First-principles data

| crystal | space group | case | method | result |
|---|---|---|---|---|
| NbW3S8 | Pmm2 | +3.6% biaxial strain in the (010) plane, other dimensions held | PBE+D3(BJ) | density of states within about 0.4 eV of the Fermi level 0.219 states/eV per atom; energy relative to the unstrained cell 38.03 meV/atom; mean in-plane stress, positive in tension 8.935 GPa |
| monoclinic ReMoSe4 | P2_1/m, no. 11 | - | DFT (LDA) | density of states within about 0.4 eV of the Fermi level 0.340 states/eV per atom |